Q: What does r²SCAN give for Cd_Ti in tetragonal BaTiO3 (remark: the perfect host is probably unstable at 0 K)?
A: The cadmium Bader net charge at a total defect charge of 0 is 1.32 e and the cadmium Bader net charge at a total defect charge of -2 is 1.32 e.